First-principles data

DFT-r2SCAN predicts that an O atom (bonded to 2 In and 2 Zn; 2.82 Å from the defect) at an O vacancy (charge 0; the missing O was bonded to 2 Ga and 1 Zn; nearest metals Ga at 1.5 Å, Zn at 1.8 Å, In at 2.5 Å, Ga at 3.0 Å and Zn at 3.2 Å) in amorphous phase of In-Ga-Zn-O with 2:3:1 cation stoichiometry (remark: not checked against measurements; a learned potential made the glass; with the core hole its sign may differ) has an initial-state ΔBE(O 1s) vs. the O mean in the defect-free film of -0.32 eV and an initial-state contribution to the O 1s binding energy shift, referenced to the same atom with no defect present of 0.06 eV.
DFT-PBEsol gives a symmetric Σ7 (321)[-111] tilt grain boundary in NiAl (CsCl structure) decorated with Mn on Al sites (number of solute atoms per unit GB area = 1.09 nm⁻²) (remark: not checked against measurements) a segregation energy from the same sort of site in bulk NiAl (negative if bound) at the most stable site of -0.10 eV.